Co3YSi7 (space group R-3c, no. 167) | r2SCAN | reflectance (450 nm) 49 % | reflectance (550 nm) 51 % | reflectance (633 nm) 52 % | reflectance (650 nm) 52 %
Pd4Mg4Ba3 (space group Immm, no. 71) | r2SCAN | reflectance (450 nm) 45 % | reflectance (550 nm) 52 % | reflectance (633 nm) 56 % | reflectance (650 nm) 57 %
Zn2Au5Ca5 (space group C2/m, no. 12) | r2SCAN | reflectance (450 nm) 55 % | reflectance (550 nm) 58 % | reflectance (633 nm) 64 % | reflectance (650 nm) 66 %
Sr3Fe2PdO9 (space group P-3m1) | r²SCAN+U | reflectance (450 nm) 31 % | reflectance (550 nm) 37 % | reflectance (633 nm) 27 % | reflectance (650 nm) 25 %
Rh2TiY (space group P4/mmm, no. 123) | r2SCAN | reflectance (450 nm) 46 % | reflectance (550 nm) 51 % | reflectance (633 nm) 47 % | reflectance (650 nm) 48 %
Nb13Ti3 (space group Amm2, no. 38) | r2SCAN | reflectance (450 nm) 55 % | reflectance (550 nm) 52 % | reflectance (633 nm) 55 % | reflectance (650 nm) 58 %
Ga2Au2AgCa (space group P-3m1, no. 164) | r2SCAN | reflectance (450 nm) 57 % | reflectance (550 nm) 66 % | reflectance (633 nm) 63 % | reflectance (650 nm) 63 %
Ga2AuRh3 (space group P4/mmm, no. 123) | r2SCAN | reflectance (450 nm) 53 % | reflectance (550 nm) 57 % | reflectance (633 nm) 53 % | reflectance (650 nm) 54 %
rocksalt thorium monosulphide | r2SCAN | reflectance (450 nm) 38 % | reflectance (550 nm) 74 % | reflectance (633 nm) 80 % | reflectance (650 nm) 81 %
Y2PdAu8 (space group Immm) | r2SCAN | reflectance (450 nm) 50 % | reflectance (550 nm) 54 % | reflectance (633 nm) 53 % | reflectance (650 nm) 53 %
Sr3Na5 (space group P4/mmm, no. 123) | r2SCAN | reflectance (450 nm) 80 % | reflectance (550 nm) 85 % | reflectance (633 nm) 87 % | reflectance (650 nm) 86 %
Ga9HfSc2 (space group P4/mmm, no. 123) | r2SCAN | reflectance (450 nm) 67 % | reflectance (550 nm) 65 % | reflectance (633 nm) 63 % | reflectance (650 nm) 63 %
AlNiFe2 (space group P4/mmm, no. 123) | r2SCAN | reflectance (450 nm) 57 % | reflectance (550 nm) 52 % | reflectance (633 nm) 59 % | reflectance (650 nm) 61 %
Sn2In6Ag (space group C2/m, no. 12) | r2SCAN | reflectance (450 nm) 83 % | reflectance (550 nm) 83 % | reflectance (633 nm) 82 % | reflectance (650 nm) 82 %
V6FeCo (space group P4/mmm) | r2SCAN | reflectance (450 nm) 63 % | reflectance (550 nm) 64 % | reflectance (633 nm) 68 % | reflectance (650 nm) 67 %
Ga4Pd2CaSr (space group Amm2, no. 38) | r2SCAN | reflectance (450 nm) 51 % | reflectance (550 nm) 49 % | reflectance (633 nm) 59 % | reflectance (650 nm) 61 %